With GW (G0W0 from HSE06), we obtain for P substituting for N in BaLaNO (Pmc21) (25% P) a computed largest energy gap near the Fermi level of 2.100 eV and a computed energy separation between the highest filled and lowest empty states of 2.100 eV.
With r2SCAN+rVV10, we obtain for a neutral Si vacancy in Cu2MnSiS4 (I-42m) (32-atom cell) a computed largest energy gap near the Fermi level of 0.485 eV and a computed energy separation between the highest filled and lowest empty states of 0.000 eV.
With DFT-HSE06, we obtain for a neutral gallium-on-ruthenium antisite defect in RuGaF6 (R-3, No. 148) (32-atom cell) (remark: doubtful) a computed largest energy gap near the Fermi level of 2.803 eV.
With DFT (LDA), we obtain for magnesium on the germanium site in perovskite zinc metagermanate (Pnma, No. 62) (1 in 8) a computed largest energy gap near the Fermi level of 2.248 eV and a computed energy separation between the highest filled and lowest empty states of 0.000 eV.
With DFT-PBEsol, we obtain for a neutral interstitial lithium atom in In3Al2NP4 (Cm, No. 8) (30-atom cell) a computed largest energy gap near the Fermi level of 0.496 eV and a computed energy separation between the highest filled and lowest empty states of 0.000 eV.
Calculations on a neutral interstitial hydrogen atom in AgVF6 (C2/m, No. 12) (32-atom cell) with DFT-PBEsol yield a computed largest energy gap near the Fermi level of 1.156 eV and a computed energy separation between the highest filled and lowest empty states of 0.000 eV.
Calculations on 2H-MoSe2 (P63/mmc) with DD-r2SCANH yield a computed largest energy gap near the Fermi level of 1.319 eV and a computed energy separation between the highest filled and lowest empty states of 1.319 eV. As measured, MoSe2 (P63/mmc) has a band gap of 1.1 eV (2H, bulk, indirect).
With DFT-HSE06, we obtain for germanium on the tin site in tin monotelluride (Pnma, No. 62) (1 in 16) a computed largest energy gap near the Fermi level of 0.524 eV and a computed energy separation between the highest filled and lowest empty states of 0.524 eV. When undoped SnTe (NaCl type, Fm-3m) is measured, the band gap is 0.18 eV (300 K).
Calculations on a neutral vacant nitrogen site (site 2 of 4) in Y4Sc3InN8 (P2/m, No. 10) (32-atom cell) with r2SCAN+D3(BJ) yield a computed largest energy gap near the Fermi level of 0.606 eV and a computed energy separation between the highest filled and lowest empty states of 0.000 eV.
With HSEsol, we obtain for Zn substituting for Sc (site 1 of 3) in InSc3O6 (Cm) (11.1% Zn) a computed largest energy gap near the Fermi level of 4.151 eV, a computed energy separation between the highest filled and lowest empty states of 0.641 eV, a net spin magnetic moment per cell of 1 μ_B and a maximum local spin moment of 0.238 μ_B.
Calculations on chlorine on the sulfur site (next to 4 Cd) in MgCd4S2Se3 (Cm, No. 8) (1 in 6) with WC yield a computed largest energy gap near the Fermi level of 0.518 eV and a computed energy separation between the highest filled and lowest empty states of 0.000 eV.
With HISS, we obtain for oxygen on the nitrogen site (site 1 of 2) in Al6N2P3As (Cm, No. 8) (1 in 6) (remark: doubtful) a computed largest energy gap near the Fermi level of 0.872 eV.
Calculations on chromium on the bismuth site in α-BFO (1 in 8) with DFT-r2SCAN yield a computed largest energy gap near the Fermi level of 1.749 eV and a computed energy separation between the highest filled and lowest empty states of 1.749 eV.
With optB88-vdW, we obtain for S substituting for Br in Ba3InSe4Br (Fmmm) (1 in 4) a computed largest energy gap near the Fermi level of 2.309 eV and a computed energy separation between the highest filled and lowest empty states of 0.000 eV.
With LC-ωPBE, we obtain for FeB2O4 (C2/c, No. 15) (remark: not the ground state) a computed largest energy gap near the Fermi level of 9.559 eV, a computed energy separation between the highest filled and lowest empty states of 9.559 eV and a maximum local spin moment of 3.602 μ_B.
With DFT-PBEsol, we obtain for Cu15IrAl16O32 (R-3m, No. 166) (remark: doubtful: the moment doesn't fit the electron count, so bands are partly filled on this k-mesh) a computed largest energy gap near the Fermi level of 1.286 eV and a computed energy separation between the highest filled and lowest empty states of 0.000 eV.